Simulation summary

When Sr3CaS4 in Cmmm is calculated with derived from AFQMC on cohesion (with the RPA's size correction), the electron correlation contribution to the cohesive energy is 1.30 eV per atom.

We ran derived from AFQMC on cohesion (with the RPA's size correction) on BeGeN$_2$ in #33 and found that its electron correlation contribution to the cohesive energy is 2.06 eV per atom.

We ran derived from AFQMC on cohesion (with the RPA's size correction) on AgCuHgSiS$_4$ in #82 and found that its electron correlation contribution to the cohesive energy is 1.65 eV per atom.

We ran derived from AFQMC on cohesion (with the RPA's size correction) on palmierite-type Sr$_3$(PO$_4$)$_2$ and found that its electron correlation contribution to the cohesive energy is 1.96 eV per atom.